The recoil ejection of HfF4 from the surface of reconstructed clean m-HfO₂(001) surface, subsequently with O exchanged for 2 F (11.4 per nm²) (kick along the outward normal to the group HfF4 as a whole with ligands that it shared with its neighbours, which has 2 Hf-O, 1 Hf-F and 4 F-Hf bonds to the surface and whose Hf lies 1.22 Å below the highest atom, 1.06 nm² cell at 0 K, one trajectory after a recoil of 19.1 eV) was studied in r2SCAN molecular dynamics (remark: may be off, as the trajectory didn't conserve energy well), where its normal component of the HfF₄ kinetic energy after 363.11 fs equals 1.49 eV, its normal component of the HfF₄ kinetic energy after 410.8 fs equals 1.48 eV and its normal component of the HfF₄ kinetic energy after 456.25 fs equals 1.53 eV.